First-principles data

Crystal; Symmetry; Case; Functional; Remark; Result
Zr4AuSnC2; P-6m2; -; r²SCAN; -; "a 3.358 angstrom; c 14.37 angstrom"
Na2TaBiO6; R3; Pb substituting for Na (site 2 of 2), 1 in 8; GGA-PBEsol; -; ΔE_sub 1.00 eV
HfZrMnFe; F-43m; neutral Zr-on-Mn antisite, calculated in a cell of 32 atoms; r²SCAN; -; "DOS near E_F (about ±0.4 eV) 0.769 states/eV per atom; spin polarization P close to the Fermi level 8.31 %; total spin magnetic moment of the cell 0.551 μB; largest single-site spin moment (m_max) 0.388 μB"
VMo3; Fm-3m; -; PET-OMat-S (machine-learned potential); -; "longitudinal sound velocity v_l (polycrystalline) 6.225 km/s; polycrystalline shear wave velocity 3.153 km/s; Θ_D (elastic) 425.3 K"
rhombohedral KNbO3; -; Nb-site Ge, sublattice concentration 1/7; HSE; -; "computed largest spacing between adjacent energy levels near the Fermi level 3.272 eV; computed occupied-unoccupied gap 0.000 eV"
Ni3In; P63/mmc; Cr substituting for In, 1 in 6; HSE; doubtful: the cell isn't fully relaxed; "DOS near E_F (about ±0.4 eV) 0.287 states/eV per atom; spin polarization P close to the Fermi level -5.83 %; total spin magnetic moment of the cell 16.76 μB; largest single-site spin moment (m_max) 3.560 μB"
Al2PAs; P3m1; neutral P vacancy (site 2 of 4), 64-atom cell, from the pure elements; HSE; doubtful: it includes the strain energy of another functional's geometry; ΔE_f 4.47 eV
V2Cr3MoMn6; I4mm; -; GGA-PBEsol; -; cell volume per atom 11.3 Å³ per atom
YPt5Pd2; Pbam; Pd-site Ni, sublattice concentration 1/8; r²SCAN; -; ΔE_sub 0.26 eV
Ba2Mg2ScBi4; C2/m; (0 0 1) surface plane, 7.2 Å thick; MACE-MPA-0 (machine-learned potential); -; surface energy σ 0.34 J/m²
Al6P3As2Sb; Cm; neutral As-on-P antisite (site 2 of 3), 72-atom simulation cell, with respect to the elemental phases; MS0; doubtful: it includes the strain energy of another functional's geometry; ΔE_f 0.25 eV
Cd2Hg2SeTe3; Pm; Se-site Br, Br doping level: 25%; r²SCAN+D4; -; computed occupied-unoccupied gap 0.000 eV